Pt2CuSi (Pnma), (201) surface / r2SCAN meta-GGA / surface energy: 1.29 J/m^2
(001) Ag2SiS3 surface (#14) / r2SCAN meta-GGA / surface energy: 0.22 J/m^2
(120) La12Cu11Sb16 surface (#81) / r2SCAN meta-GGA / surface energy: 1.00 J/m^2
Sr5Bi3 (P63/mcm), (0001) surface / r2SCAN+rVV10 / surface energy: 0.56 J/m^2
(0001) Y5Si3C surface (#193), another cut / r2SCAN meta-GGA / surface energy: 1.24 J/m^2
(01-12) CaCN2 surface (#166) / r2SCAN meta-GGA / surface energy: 0.49 J/m^2
(11-20) rhombohedral BiAlO3 surface / r2SCAN+rVV10 (remark: perhaps lowered by a distortion) / surface energy: 1.27 J/m^2
YbCoGe2 (Cmcm), (111) surface, no spin / r2SCAN meta-GGA / surface energy: 1.21 J/m^2
(201) Ti3GeO8 surface (#115) / r2SCAN meta-GGA / surface energy: 0.93 J/m^2
La3Y3IrGa2 (P-62m), (10-10) surface / DFT (PBEsol) / surface energy: 1.05 J/m^2
Ta5Ru6Sn (P2/m), (121) surface / r2SCAN meta-GGA / surface energy: 2.03 J/m^2
(114) TiPt2Cd surface (#139) / r2SCAN meta-GGA / surface energy: 1.63 J/m^2
Na2S·5H2O (Cmcm), (100) surface / r2SCAN meta-GGA / surface energy: 0.34 J/m^2
(11-23) Sc2MoAl3 surface (#166) / r2SCAN meta-GGA / surface energy: 1.74 J/m^2
HfZr2S (P42/n), (310) surface / r2SCAN meta-GGA / surface energy: 1.63 J/m^2
(20-1) BiSc3S6 surface (#11) / r2SCAN meta-GGA / surface energy: 0.46 J/m^2
TaNi2SbTe2 (P21/m), (10-1) surface, no spin / r2SCAN+rVV10 / surface energy: 0.25 J/m^2
(20-21) Ca27PdC27Se8 surface (#187) / r2SCAN meta-GGA (remark: may be polar) / surface energy: 0.87 J/m^2
(11-20) ScSBr surface (#160) / r2SCAN+rVV10 / surface energy: 0.78 J/m^2
(10-10) Cd3TeSeS surface (#156) / r2SCAN+rVV10 / surface energy: 0.55 J/m^2
(170) ScWB3 surface (#63) / r2SCAN meta-GGA / surface energy: 2.74 J/m^2
(0001) PmAl3 surface (#194) / r2SCAN meta-GGA / surface energy: 1.39 J/m^2
(110) YMgCu4 surface (#216) / r2SCAN meta-GGA / surface energy: 1.55 J/m^2
(210) LiMg3Cu4Sb4 surface (#215) / r2SCAN meta-GGA / surface energy: 0.99 J/m^2